DFT results

Crystal	Symmetry	Functional	Mean Bader effective charge Q$_B$ of Ba [e]	Mean Bader effective charge Q$_B$ of Ni [e]
Ba$_2$Ni	P6$_3$mc	r2SCAN+rVV10	0.72	-1.44